First-principles data

PBE+D3 gives In3Al3PAs5 in P3m1, #156 a calculated smallest direct gap of 0.651 eV.
PET-OMat-S (machine-learned potential) gives Ga3NPAs in P3m1, #156 a volume of 18.6 Å³ per atom.
PBEsol gives scandium bismuth iron oxide (Sc2BiFeO6) in R3, #146 ((11-20) biaxial strain, ε = +3%) a magnetic moment of 0.50 μB per atom.
PET-MAD-S 1.6 (machine-learned potential) gives Hg2SSe in P3m1, #156 ([0001] axis strained uniaxially by +1.5%) a volume of 28.1 Å³ per atom.